Calculated properties

PBEsol run on HfZr2TiS8, sheet finished: mixing enthalpy ΔH_mix with respect to Hf3TiS8 and Zr3TiS8 in the same 2D structure = 0.099 meV per atom